Calculated properties

w-AlN, defect pair of a calcium dopant on an aluminum site and a scandium dopant on an aluminum site, charge +1, spin 1, about Cs symmetry, nucleus: Al with 4 N at 1.85 to 1.94 Å, 1.94 Å from the atom with the most spin, mean of 2 alike | r²SCAN on HSE06 geometries (remark: the isotropic part lacks core polarization) | isotropic ²⁷Al hyperfine coupling a -10.8 MHz | axial ²⁷Al hyperfine coupling b (A∥ = a + 2b) 0.36 MHz
α-Al2O3 [R-3c], ruthenium in an interstitial position, charge +1, spin 1/2, about Ci symmetry, nucleus: Al with 6 O at 1.84 to 1.97 Å, 3.67 Å from the atom with the most spin, mean of 2 alike | DD-PBE0 on HSE06 geometries (remark: the isotropic part lacks core polarization) | isotropic ²⁷Al hyperfine coupling a 1.49 MHz | axial ²⁷Al hyperfine coupling b (A∥ = a + 2b) 0.39 MHz
HfZrO4 [Pc], defect pair of an aluminum dopant on a zirconium site and a silicon dopant on a hafnium site, polar orthorhombic phase, Hf and Zr in alternate (001) planes, charge 0, spin 1/2, about C1 symmetry, nucleus: Al with 6 O at 1.91 to 2.12 Å, part of the defect, 4.34 Å from the atom with the most spin | PBEsol on HSE06 geometries (remark: a lower, rearranged state exists; the isotropic part lacks core polarization) | isotropic ²⁷Al hyperfine coupling a -0.45 MHz | axial ²⁷Al hyperfine coupling b (A∥ = a + 2b) 0.20 MHz
monoclinic HfO2 [P21/c], defect pair of an aluminum dopant on a hafnium site and a lutetium dopant on a hafnium site, charge -1, spin 1/2, about C1 symmetry, nucleus: Al with 6 O at 1.85 to 2.16 Å, part of the defect, 1.89 Å from the atom with the most spin | PBEsol on HSE06 geometries (remark: this charge is never the stable one; the isotropic part lacks core polarization) | isotropic ²⁷Al hyperfine coupling a -11.9 MHz | axial ²⁷Al hyperfine coupling b (A∥ = a + 2b) 0.77 MHz
β-Ga2O3 [C2/m], defect pair of an aluminum dopant on a gallium site and a zinc dopant on a gallium site, charge +1, spin 1, on the Ga site with 4 O at a mean 1.84 Å and the Ga site with 6 O at a mean 2.00 Å, about C1 symmetry, nucleus: Al with 6 O at 1.87 to 1.99 Å, part of the defect, 1.97 Å from the atom with the most spin | PBEsol on HSE06 geometries (remark: the isotropic part lacks core polarization) | isotropic ²⁷Al hyperfine coupling a -7.15 MHz | axial ²⁷Al hyperfine coupling b (A∥ = a + 2b) 0.35 MHz
baddeleyite (ZrO2), defect pair of an aluminum dopant on a zirconium site and a missing oxygen atom, charge +2, spin 1/2, on the O site with 3 Zr at a mean 2.09 Å, about C1 symmetry, nucleus: Al with 5 O at 1.85 to 1.91 Å, part of the defect, 1.86 Å from the atom with the most spin | PBEsol on HSE06 geometries (remark: the isotropic part lacks core polarization) | isotropic ²⁷Al hyperfine coupling a -24.3 MHz | axial ²⁷Al hyperfine coupling b (A∥ = a + 2b) 1.04 MHz
rutile GeO2 [P42/mnm], Al on Ge's site next to Al on Ge's site, charge 0, spin 1, about Cs symmetry, nucleus: Al with 6 O at 1.82 to 1.98 Å, part of the defect, 1.98 Å from the atom with the most spin | HSE06 hybrid DFT (remark: the isotropic part lacks core polarization) | isotropic ²⁷Al hyperfine coupling a -14.4 MHz | axial ²⁷Al hyperfine coupling b (A∥ = a + 2b) -0.48 MHz